{"formula": "baddeleyite-type hafnium(IV) oxide", "case": "Al_Hf–Al_Hf pair, charge -1, spin 1/2, about C1 symmetry, nucleus: Hf with 7 O at 2.03 to 2.32 Å, 4.81 Å from the atom with the most spin", "xc": "hybrid DFT (HSE06)", "remark": "this charge is never the stable one; the isotropic part lacks core polarization", "hafnium-177 hyperfine interaction tensor eigenvalue closest to zero [MHz]": 1.10, "¹⁷⁷Hf A-tensor eigenvalue of intermediate magnitude [MHz]": 1.13, "¹⁷⁷Hf HFC principal value Aii (greatest in magnitude) [MHz]": 1.89}
{"formula": "α-cristobalite SiO2(101) surface with 4.9 single silanols/nm²", "case": "etch step (*O)2Si(OH)2 + H2O(g) → (*O)Si(OH)3 + *OH (H2O breaking the Si-O back bond, with a neighbouring group of the surface as the proton's relay; once the site has reacted with 1 H2O), in-plane cell area of 1.63 nm²", "xc": "HSE06-D3(BJ)//r²SCAN+rVV10", "remark": "r2SCAN+rVV10 missed its lab check on barriers; a higher saddle may lie on the way", "activation energy Ea with respect to the adsorbed reactant state [eV]": 2.05, "energy of the transition state with respect to the infinitely separated reactants [eV]": 1.37, "reverse barrier [eV]": 1.44}
{"formula": "reaction Ru(CH2CHCH2)2(cod)* → Ru(CH2CHCH2)(CH2CCH2)(cod)* + H* on Ru(0001) precovered with 10.1 H per nm²", "case": "1.59 nm² cell, cod: 1,5-cyclooctadiene", "xc": "RPBE//rev-vdW-DF2", "remark": "the search may have missed a lower arrangement of the layer; any barrier to entering the layer is left out", "apparent activation energy relative to the gas-phase reactant [eV]": 1.47}
{"formula": "H-saturated Si(100)-2×1 (two H per dimer, one on each Si)", "case": "band of the symmetric B-H stretch of BH2 bonded to B (one mode per cell) at the reacting site after the step Si-H* + B2H6 → Si-B2H5* + H2, simulation cell of 1.2 nm²", "xc": "rev-vdW-DF2", "remark": "not checked against measurements; the product may have lower forms", "IIR per cell (E ⊥ surface) [km/mol]": 0.6}